[transition-state theory with Eckart tunneling on r2SCAN-D4//ωB97X-D3(BJ)] the gas-phase addition MoOCl4 + H2O → Mo(OH)2Cl4 (remark: not checked against measurements; may be far slower at low pressure): log10 of the rate constant in cm³ molecule⁻¹ s⁻¹ (100 °C, high-pressure limit) = -26.1, log10 of the rate constant in cm³ molecule⁻¹ s⁻¹ (200 °C, high-pressure limit) = -23.5, log10 of the rate constant in cm³ molecule⁻¹ s⁻¹ (300 °C, high-pressure limit) = -21.7, log10 of the rate constant in cm³ molecule⁻¹ s⁻¹ (400 °C, high-pressure limit) = -20.4
[HSE06 on r2SCAN geometries] amorphous In-Ga-Zn oxide (In:Ga:Zn = 1:3:2), Ga atom (neighbours O at 1.82, 1.84, 1.84 and 1.86 Å; nearest metal Zn at 2.99 Å; 4.45 Å from the defect) at an O vacancy (charge +1; the missing O was bonded to 2 Ga and 2 Zn; nearest metals Zn at 1.4 Å, Ga at 1.8 Å, Zn at 2.3 Å, Ga at 2.3 Å and Ga at 3.4 Å) (remark: not checked against measurements; a learned potential made the glass; this method's Ga and In couplings were 30 to 70% too small in two measured radicals; the isotropic part lacks core polarization; this form is never the stable one in HSE06): isotropic ⁶⁹Ga hyperfine coupling = 45.4 MHz, principal ⁶⁹Ga hyperfine value (smallest in size) = 43.1 MHz, principal ⁶⁹Ga hyperfine value (middle in size) = 43.5 MHz, principal ⁶⁹Ga hyperfine value (largest in size) = 49.6 MHz
[HSE06 hybrid DFT] MgO [Fm-3m], interstitial K (remark: a lower state may be missing; this method missed its lab check): highest stable charge = 1 e, lowest stable charge = 0.00 e
[ωB97X-D3(BJ)] gaseous YCl2(NCO), name: dichloro(isocyanato)yttrium: Y-Cl distance (center to ligand) = 2.440 Å, Y-N distance = 2.133 Å, Cl-Y-Cl angle = 121 degrees, Cl-Y-N angle = 119 degrees